Computed values

According to HSE06, an N dangling bond (backed by two Ga and one Al) with O in place of the N near the interface of Al2O3 on Al0.25Ga0.75N(0001) (1.3 Å inside Al$_{0.25}$Ga$_{0.75}$N from interface 2, Al$_{2}$O$_{3}$/Al$_{0.25}$Ga$_{0.75}$N on the (000$\bar{1}$) N face) (remark: one site in one model; not checked against measurements) has a passivation reaction energy (negative if exothermic) exchanging atoms with O2 molecules and N2 molecules (Fermi level at mid-gap of Al0.25Ga0.75N) of -4.30 eV.

At the transition-state theory on ωB97M-V//PBE0-D3(BJ) with Lindemann falloff level, the gas-phase reaction Al(Me-amd)(CH3)2 → Al(CH3NC(CH2)NCH3)(CH3) + CH4 (Me-amd: N,N'-dimethylacetamidinate) (remark: this method missed its lab check on main-group rates) shows a log10 of the rate constant in s⁻¹ (300 °C, in 100 Pa of N2) of -11.8.

At the r2SCAN level, an In atom (bonded to 6 O; 3.97 Å from the defect) at an O vacancy holding one H (charge +1; as H on metal; the missing O was bonded to 3 In; nearest metals In at 1.9 Å, In at 2.0 Å, In at 2.9 Å, In at 3.6 Å and In at 3.7 Å) in amorphous In$_{2}$O$_{3}$ (remark: such values missed their lab check, which had only other elements; a learned potential made the glass) shows a quadrupole coupling C_Q of ¹¹⁵In of -75 MHz and a field-gradient asymmetry η of 0.81.

According to r²SCAN+rVV10, one S atom on free-standing monolayer h-BN with a divacancy (at the transition state for permeation) (remark: bonds of the sheet break open; the top is no saddle, but the path's highest minimum) has a calculated gap between the filled and empty levels at Γ (in a periodic sheet of 70 atoms) of 2.90 eV.

At the r²SCAN+rVV10 level, Rh (single atom) / free-standing pristine 1L 1T-SnS$_{2}$ (where the adatom comes to rest) shows a net spin moment of 1 μB.

According to HSE06-D3(BJ)//r²SCAN+rVV10, the reaction Hf(C2H5)* + 3 Cl* → Hf vacancy + HfCl3(C2H5)(g) at a top Hf atom (originally bonded to 4 O and 3 Cl) on chlorinated monoclinic HfO2(-111), with 9.2 Cl per nm² (1.31 nm² cell) (remark: not checked against measurements; includes the strain of a crowded layer; may include a rearrangement of the surface) has a desorption energy of the etch product of 1.93 eV.

At the PBE0-D3(BJ) level, the gas-phase reaction Ge(NMe2)3(OH) → Ge(NMe2)2(OH) + NMe2 (remark: not checked against measurements) shows a bond dissociation enthalpy at 298 K of 286.4 kJ/mol and a reaction entropy at 298 K and 1 bar of 200 J/(mol K).

At the PBEsol on rescaled r²SCAN geometries level, an unsupported (110) film with a thickness of 1.12 nm, made of Mo (Im$\bar{3}$m, cubic) (conduction along [1$\bar{1}$$\bar{1}$] at 300 K, 5 atomic planes thick) (remark: not checked against measurements) shows a ballistic conductance per width (Fermi level shifted by -0.2 eV) of 19.5 G₀/nm, a ballistic conductance per width (Fermi level shifted by -0.1 eV) of 19.4 G₀/nm, a ballistic conductance per width (Fermi level shifted by +0.1 eV) of 22.9 G₀/nm and a ballistic conductance per width (Fermi level shifted by +0.2 eV) of 25.7 G₀/nm.

At the r²SCAN+rVV10 level, the etch step (*Si)3SiBr + HF(g) → (*Si)3SiF + HBr(g) (HF replacing Br) on Br-terminated Si(111) (one Br per surface Si atom) (supercell cross-section 1.15 nm²) shows a change in the cell's outward dipole (at the transition state, from the surface before the step) of 0.01 e Å, a Hirshfeld charge of the reacting Si atom (at the transition state) of 0.14 e, a Hirshfeld charge of the reacting Br atom (at the transition state) of -0.05 e, a Hirshfeld charge of the reacting F atom (at the transition state) of -0.11 e, a Hirshfeld charge of the reacting H atom (at the transition state) of 0.08 e and a change in the cell's outward dipole (after the step, with any gaseous product gone, from the surface before the step) of -0.06 e Å.

At the optB88-vdW//rev-vdW-DF2 level, the reaction dmpd* + O* → CH3C(CH2)CC(CH2)CH3* + OH* on Ru(10-11) (dmpd: 2,4-dimethylpentadienyl) (remark: not checked against measurements) shows a reaction energy (each species adsorbed separately) of 0.16 eV.

According to r²SCAN+rVV10, AlN (wurtzite), Gd content 25% of cation sites (fully relaxed Al$_{36}$Gd$_{12}$N$_{48}$ supercell, one special quasi-random structure) has a volume per cation site of 24.17 Å³, a c/a ratio of 1.572 and a mean internal parameter u of 0.3877.

At the LAK on r²SCAN geometries level, an O atom (bonded to 1 In, 1 Ga and 2 Zn; 3.15 Å from the defect) at interstitial H (charge -1; as H on metal; nearest metals Ga at 1.6 Å, Ga at 2.0 Å, In at 2.6 Å, Zn at 3.5 Å and Zn at 3.5 Å) in amorphous InGaZnO$_{4}$ generated with a cooling rate of 270 K/ps (remark: such values missed their lab check; a learned potential made the glass; usually not the lowest form at this charge; the sign means little, as η is near 1) shows a quadrupole coupling C_Q of ¹⁷O of 1.39 MHz.